Computed values

According to PBEsol ΔSCF on r2SCAN+rVV10 geometries, a surface N atom (bonded to 5 Ti, and to Si of the adsorbate; level with the adsorbate-free surface's top heavy atom) beside intact adsorbed SiH2 on pristine TiN (100) facet (at a coverage of 0.86/nm²) (remark: its lab check passed, but had no case like this) has an EB(N 1s) (EF = 0, calibrated to one experimental line) of 397.70 eV and a N 1s BE shift from the substrate signal of 0.26 eV.

At the r²SCAN level, theta-phase CuAl₂, (101)[010] symmetric tilt GB, Ge on Al site (A = 0.92 nm² per solute) (remark: not checked against measurements; a lower structure of the clean boundary exists) shows a segregation energy at the most stable site, relative to a substitutional site in bulk CuAl₂ (negative = favorable segregation) of -0.05 eV.

According to rev-vdW-DF2, an adatom of F on free-standing monolayer WSe2 (2H) under 4% biaxial tension (remark: the same atoms are lower as another defect; such values missed their lab check) has a (+/0) charge transition level above the VBM of 0.10 eV, a donor ionization energy (+/0) of 1.00 eV and a (+1/0) transition level referenced to vacuum of -5.33 eV.

According to r²SCAN, an In atom (bonded to 5 O; to 6 O without the defect; 2.58 Å from the defect) at an O vacancy (charge +2; the missing O was bonded to 2 In and 2 Zn; nearest metals Zn at 2.1 Å, In at 2.2 Å, In at 2.6 Å, Zn at 2.8 Å and Zn at 3.1 Å) in amorphous In-Ga-Zn-O (In:Ga:Zn = 5:1:6) (remark: such values missed their lab check, which had only other elements; a learned potential made the glass) has an indium-115 quadrupolar coupling C_Q of 232 MHz and an asymmetry ηQ of the quadrupole coupling tensor of 0.30.

At the rev-vdW-DF2 level, MoO2(acac)2 adsorbed on Mo(321) (acac: acetylacetonate) (remark: some starts fell apart, so it may be short-lived) shows a work function shift on adsorption at 1 adsorbate per 1.67 nm² of -0.65 eV.

At the HSE06-D3(BJ)//r2SCAN+rVV10 level, the etch reaction MgCl2(s) + 2 H2O(g) → Mg(OH)2(g) + 2 HCl(g) of MgCl₂(s) (R-3m) (remark: only r2SCAN+rVV10 has a lab check's verdict) shows an energy of the overall reaction per atom removed of 4.64 eV.

According to r2SCAN+rVV10, a single Sb adatom on H-terminated Si(111) (one H per surface Si atom) (remark: it has partly or wholly broken a bond of the surface) has a shortest interatomic distance to H at the equilibrium adsorption site (lowest in energy) of 1.72 Å, a height above the topmost atom of the clean surface at the most stable adsorption site of 1.09 Å, a Bader charge at the preferred adsorption site of 0.31 e and a magnitude of the adatom's Hirshfeld magnetic moment (spin only) at the lowest-energy site of 0.83 Bohr magnetons.

According to r2SCAN+rVV10//rev-vdW-DF2, scission of surface-bound CF₂C(O)O into surface-bound CF₂ and CO₂ on Rh(100) (remark: the same calculation in rev-vdW-DF2 missed its lab check) has an activation energy (Ea) relative to the adsorbed reactant state of 0.91 eV.